Compound & Space group & System & Functional & Remark & Result \\
\hline
Mg$_3$SiS & No. 74 & - & MACE-MPA-0 (machine-learned potential) & - & largest normal-mode wavenumber at the simulation cell's Brillouin-zone center 335.1 cm⁻¹ \\
WAlC$_2$ & No. 156 & nitrogen substituting for carbon (N$_\text{C}$) (next to 1 Al and 3 W), substitution level 1/18 & r2SCAN & - & unit cell dimension a 3.299 Å; c 5.328 Å; average bond length at the dopant site (4 nearest neighbors) 2.023 Å; lattice volume change on a per-atom basis -0.460 % \\
ZrGe$_2$O$_6$ (10$\bar{1}$1) & No. 162 & 12.4 Å thick & r2SCAN+rVV10 & - & ionization energy 7.4 eV \\
VMn$_2$Co (110) & No. 225 & 6.0 Å thick & MS-PBEl & doubtful & density of states N(E) averaged over approximately E$_F$ ± 0.2 eV 0.472 states/eV per atom; spin polarization around the Fermi energy -35.79 %; maximum local spin moment 3.436 μB \\
TaW4S9Te & R3m & - & GFN1-xTB (tight binding) & - & density of states N(E) averaged over approximately E$_F$ ± 0.4 eV 0.289 states/eV per atom \\
Ga$_5$N$_2$PAs$_2$ (11$\bar{2}$0) & No. 160 & 5.5 Å thick & HSEsol & doubtful: it includes the strain energy of another functional's geometry & E$_{surf}$ 0.6 J/m^2 \\
BaPdSi3 & I4mm & (100) surface, 8.7 Å film & r2SCAN & - & E$_{surf}$ 0.8 J/m^2 \\
HfSnO$_4$ & No. 30 & - & HSE06 & - & mean nearest-neighbour (NN) distance of hafnium for a coordination number of 6 2.085 Å \\
W$_2$RuNi$_2$Si$_4$ (11$\bar{2}$0) & No. 156 & 5.9 Å thick & HISS & doubtful: it includes the strain energy of another functional's geometry & E$_{surf}$ 2.1 J/m^2 \\
Ca2Ag & Pnma & (110) surface, 5.3 Å film & MVS & - & work function 2.7 eV \\
Y$_2$Pd$_2$In (100) & No. 127 & 3.8 Å thick & r2SCAN & - & average nearest-neighbor distance ⟨d$_{NN}$⟩ 2.752 Å; z$_{max}$ − z$_{min}$ of the slab's atomic positions 2.318 Å; closest atom–atom distance 2.730 Å \\
Pt5S4Se5Te & P3m1 & neutral Pt vacancy (site 2 of 5), 45-atom cell, from the pure elements & HSE06+D3(BJ) & doubtful: it includes the strain energy of another functional's geometry & energy of formation 4.6 eV \\
NaAgZn2In2S6 & Pm & - & r2SCAN & - & E$_{form}$ -0.8 eV atom⁻¹ \\
Cs$_2$Ag$_2$HfSe$_4$ & No. 21 & niobium substituting for hafnium (Nb$_\text{Hf}$), substitution level 1/4 & r2SCAN & - & substitution energy E$_{sub}$ 2.4 eV \\
Pd$_6$Sn$_2$Si (10$\bar{1}$0) & No. 189 & 12.0 Å thick & PBEsol & - & density of states N(E) averaged over approximately E$_F$ ± 0.2 eV 0.316 states/eV per atom \\
ScTiIrNi (110) & No. 216 & 6.6 Å thick & rev-vdW-DF2 & - & work function 4.1 eV \\